Task: estimate the PBE result for ordered MgS0.5Te0.5 (space group P3m1) (+2.4% biaxial strain in the (11-20) plane) (remark: without LO-TO splitting).
Answer: highest zone-center phonon frequency 318 cm-1